DFT results

crystal	symmetry	system	functional	near-Fermi-level density of states (DOS, window half-width ≈ 0.4 eV) [states/eV per atom]
Sn2CGe	R3m	neutral Ge vacancy, 28-atom cell	DFT-PBEsol	0.194
Al₅Ni₃	C2/m	neutral Vac_Ni defect (site 1 of 2), 32-atom host supercell	DFT (r2SCAN)	0.389